Computed values

compound & symmetry & theory & rms displacement along one axis at 0 K (Tm) [Å] & rms displacement along one axis at 0 K (Cr) [Å] & rms displacement along one axis at 0 K (O) [Å] \\
\hline
CrTmO4 & I4122 & r²SCAN+U & 0.030 & 0.036 & 0.060 \\